| crystal | space group | case | functional | remark | result |
|---|---|---|---|---|---|
| orthorhombic Cd2Mg3S3Se2 | Imm2, no. 44 | - | GW (G0W0@r2SCAN) | doubtful: differences from other cells or methods may come from unequal k-meshes, smearings or other settings | calculated E_g (direct) 3.209 eV |
| tetragonal AgAl3As2Te2 | P-4m2, no. 115 | (100) biaxial strain, ε = +1.6% | PBEsol+D3(BJ) | - | strain energy per atom 4.707 meV atom⁻¹; average in-plane stress (tensile positive) 1.851 GPa |
| SrInP | P3m1 | - | PBEsol | - | K_0 42 GPa |
| Sr2ThAg2S5 | C2/m | - | PBEsol | - | direction-averaged hole mass m_h (harmonic mean) 0.713 m0; G_Hill 23.77 GPa; VRH-averaged elastic modulus E 62.03 GPa; Poisson's ratio (Hill) 0.305; polycrystalline longitudinal elastic wave velocity v_l 3.894 km/s |